{"formula": "La2Bi2OS4F", "sg": "P-4m2", "xc": "DFT-r2SCAN", "imaginary dielectric function ε_2 (interband only) at 0.5 eV": 23, "imaginary dielectric function ε_2 (interband only) at 0.75 eV": 14, "imaginary dielectric function ε_2 (interband only) at 1 eV": 3.3, "imaginary dielectric function ε_2 (interband only) at 1.25 eV": 1.3, "imaginary dielectric function ε_2 (interband only) at 1.5 eV": 0.87, "imaginary dielectric function ε_2 (interband only) at 2 eV": 2.3}